Simulation summary

crystal & case & method & remark & length of the new Ge-F bond in the product [Å] \\
\hline
Si0.5Ge0.5(100)-(2×1), with one F on each dimer atom & etch step F(g) → F (on the site's own Ge), with none of the surface's bonds parted (the first reaction of F• near the Ge-Ge back bond of (*Ge)2GeF2; once the site has reacted with 1 F2), 1.22 nm² cell & r2SCAN+rVV10 & its electronic state is in doubt; one random arrangement of the alloy & 1.78 \\